Calculated properties

harmonic transition-state theory on rev-vdW-DF2 run on bond-breaking step CH₃CH(CH₃)NC(CH₃)NC(CH₃)CH₃* → CH₃CH(CH₃)NC(CH₃)N* + CH₃CCH₃* on the Al/Cu-terminated (101) slab of θ-CuAl₂ (remark: this method missed its lab check on barriers) finished: log10 of the forward rate constant in s⁻¹ at 200 °C = 4.4, log10 of the forward rate constant in s⁻¹ at 300 °C = 6.1, log10 of the forward rate constant in s⁻¹ at 400 °C = 7.3, log10 kb (s⁻¹ per site, unit coverages) at 300 °C = 3.5, log10 of the reactive sticking probability at 300 °C = 0.0
harmonic transition-state theory on optB88-vdW//rev-vdW-DF2 run on loss of one H atom from adsorbed CH₃CH(CH₃)OH to the Mo(110) surface, leaving CH₃C(CH₃)OH* and H*, at a CO precoverage of 10.7 per nm², lateral cell area: 1.12 nm² (remark: the same calculation in rev-vdW-DF2 missed its lab check on clean surfaces' barriers; the barrier may be too high, as the path starts above the reactants' lowest state; the layer rearranges into a higher form than its reference, and a lower one may exist; the barrier may be too low, as DFT didn't follow the whole path; may be too fast, as any rise to the separated fragments isn't counted) finished: log10 of the forward rate constant in s⁻¹ at 200 °C = -4.8, log10 of the forward rate constant in s⁻¹ at 300 °C = -2.1, log10 of the forward rate constant in s⁻¹ at 400 °C = -0.2, log₁₀ of the reaction probability per gas-surface collision at 300 °C, without blocking by the layer = -15.1
harmonic transition-state theory on r2SCAN+rVV10//rev-vdW-DF2 run on CH₃CH₂I* → CH₃CHI* + H* step on the (0001) facet of Ru precovered with 1.3 COD per nm², 1.59 nm² cell, cod: 1,5-cyclooctadiene (remark: the same calculation in rev-vdW-DF2 missed its lab check on clean surfaces' barriers; a lower path, on which other bonds change too, may exist; may be too fast, as any rise to the separated fragments isn't counted; a reactant or product has no intact minimum; further bonds break past the saddle) finished: log10 of the forward rate constant in s⁻¹ at 200 °C = 4.5, log10 of the forward rate constant in s⁻¹ at 300 °C = 5.9, log10 of the forward rate constant in s⁻¹ at 400 °C = 6.9
harmonic transition-state theory on RPBE//rev-vdW-DF2 run on RhCl(PF₃)₂* dissociation into RhCl(PF₃)* and PF₃* on Si-precovered Rh(211) (4.5 Si/nm²), lateral cell area: 1.78 nm² (remark: a bond is so stretched that an adsorbate may be little more than its pieces; it may split as it lands; no saddle, as the path falls straight to the products; may be too fast, as any rise to the separated fragments isn't counted; further bonds break past the saddle) finished: log10 of the forward rate constant in s⁻¹ at 200 °C = 9.9, log10 of the forward rate constant in s⁻¹ at 300 °C = 10.3, log10 of the forward rate constant in s⁻¹ at 400 °C = 10.6